Calculated properties

Pd-Ni-In compound PdNiIn₃ (space group P3m1, #156), +1.5% uniaxial strain along [0001], other dimensions held
functional: PET-OMAD-S (machine-learned potential)
total energy per atom referenced to zero strain: 2.448 meV atom⁻¹
stress along the uniaxial loading direction (positive for tension): 2.746 GPa

Ti₃InN₄ (titanium indium nitride) (space group Pm3̄m, #221)
functional: DFT-PBE
remark: doubtful
ΔEf: -0.95 eV atom⁻¹